{"formula": "Al6Ni5Pt", "sg": "Cmmm", "xc": "HSE06", "density of states N(E) averaged over approximately E_F ± 0.4 eV [states/eV per atom]": 0.305}
{"formula": "IrGe", "sg": "Pnma", "xc": "SCAN", "density of states N(E) averaged over approximately E_F ± 0.4 eV [states/eV per atom]": 0.491}
{"formula": "NiBa2P", "sg": "R3m", "case": "neutral Ba vacancy defect (site 2 of 2), 28-atom cell", "xc": "HISS", "density of states N(E) averaged over approximately E_F ± 0.4 eV [states/eV per atom]": 0.454}
{"formula": "Ta4AlSi", "sg": "P4/mcc", "xc": "PBEsol", "density of states N(E) averaged over approximately E_F ± 0.4 eV [states/eV per atom]": 0.596}
{"formula": "Ni2Si", "sg": "P-62m", "case": "In substituting for Si (11-fold site), 1 in 9", "xc": "HSE06", "remark": "doubtful: it relaxed to a cell whose proportions differ from the given one's by over 8%", "density of states N(E) averaged over approximately E_F ± 0.4 eV [states/eV per atom]": 0.229}
{"formula": "iron disilicide (FeSi2)", "sg": "P4/mmm", "xc": "mBEEF", "density of states N(E) averaged over approximately E_F ± 0.4 eV [states/eV per atom]": 0.352}
{"formula": "VTi2CN2", "sg": "I4/mmm", "case": "Mo-for-vanadium substitution, 1 in 5", "xc": "LDA", "density of states N(E) averaged over approximately E_F ± 0.4 eV [states/eV per atom]": 0.430}
{"formula": "GaPd9Ta2", "sg": "P4/mmm", "xc": "AM05", "density of states N(E) averaged over approximately E_F ± 0.4 eV [states/eV per atom]": 0.714}